Simulation summary

We ran r2SCAN meta-GGA on Sc$_{\mathrm{i}}^{×}$ in Ac1 O6 Sc1 Te1 (space group No. 149) (27-atom host supercell) and found that its net spin moment of the cell is 1 μB and its largest spin moment on one atom is 0.158 μB.
We ran r2SCAN meta-GGA on As$_{\mathrm{O}}$ in F3 O3 Rb3 W1 (space group No. 146) (1 in every 9 substituted) and found that its net spin moment of the cell is 1 μB and its largest spin moment on one atom is 0.455 μB.
We ran MS1 on H$_{\mathrm{i}}^{×}$ in Cs1 H6 K1 Si1 (space group No. 216) (72-atom host supercell) and found that its net spin moment of the cell is 1 μB and its largest spin moment on one atom is 0.105 μB.
When V$_{\mathrm{Sr}}^{×}$ (8-fold site) in Cr2 O8 Sr3 (space group No. 5) (26-atom host supercell) is calculated with r2SCAN+rVV10, the net spin moment of the cell is 2 μB and the largest spin moment on one atom is 0.798 μB.
When Zr$_{\mathrm{V}}^{×}$ in F1 O4 V1 Zr1 (space group No. 12) (28-atom host supercell) is calculated with DFT-LDA, the net spin moment of the cell is 1 μB and the largest spin moment on one atom is 0.439 μB.
When Cu$_{\mathrm{Al}}^{×}$ in Al1 Cu3 Nb2 (space group No. 194) (36-atom host supercell) is calculated with DFT (PBEsol) (remark: doubtful: a missing or small moment may come from starting with too little spin, or none), the net spin moment of the cell is 0.000 μB and the largest spin moment on one atom is 0.000 μB.
We ran PBEsol0 on Mn$_{\mathrm{Ge}}$ (site 1 of 2) in ST12 Ge (1 in every 48 substituted) and found that its net spin moment of the cell is 3 μB and its largest spin moment on one atom is 3.994 μB.
We ran DFT (PBEsol) on C$_{\mathrm{N}}$ in H1 Mg1 N1 (space group No. 40) (1 in every 16 substituted) and found that its net spin moment of the cell is 1 μB and its largest spin moment on one atom is 0.169 μB.
We ran r2SCAN meta-GGA on Pb$_{\mathrm{Sb}}$ (site 2 of 2) in a sheet of In1 Sb1 Se1 (1 in every 12 substituted) and found that its net spin moment of the cell is 1 μB and its largest spin moment on one atom is 0.117 μB.
We ran M11 on As substituting for S (next to 3 Cd and 1 Mg) in MgCdSSe (space group P3m1) (1 in 8) (remark: doubtful) and found that its net spin moment of the cell is 1 μB.
We ran DFT (PBEsol) on Ga$_{\mathrm{Zn}}$ in Cu1 O8 P2 Zn2 (space group No. 2) (1 in every 4 substituted) and found that its net spin moment of the cell is 1 μB and its largest spin moment on one atom is 0.385 μB.
We ran r2SCAN meta-GGA on Hg$_{\mathrm{In}}$ (site 2 of 2) in Br3 In1 Tl1 (space group No. 146) (1 in every 6 substituted) (remark: doubtful: the moment doesn't fit the electron count, so bands are partly filled on this k-mesh) and found that its net spin moment of the cell is 0.556 μB and its largest spin moment on one atom is 0.126 μB.
We ran DFT (PBEsol) on H substituting for O (4-fold site) in ZrO2 (space group Pca21) (6.25% H) and found that its net spin moment of the cell is 0.968 μB and its largest spin moment on one atom is 0.079 μB.
We ran DFT (PBEsol) on Cl$_{\mathrm{S}}$ in La1 O1 S1 (space group No. 64) (with 8.33% chlorine) (remark: doubtful: the moment doesn't fit the electron count, so bands are partly filled on this k-mesh) and found that its net spin moment of the cell is 0.820 μB and its largest spin moment on one atom is 0.259 μB.
We ran r2SCAN+D4 on a neutral Si vacancy in Cs2ZnSi (space group Cmcm) (32-atom cell) and found that its net spin moment of the cell is 1.991 μB and its largest spin moment on one atom is 0.067 μB.
When V$_{\mathrm{F}}^{×}$ (site 5 of 6) in Ba1 Bi2 F12 (space group No. 2) (30-atom host supercell) is calculated with DFT (PBEsol), the net spin moment of the cell is 1 μB and the largest spin moment on one atom is 0.361 μB.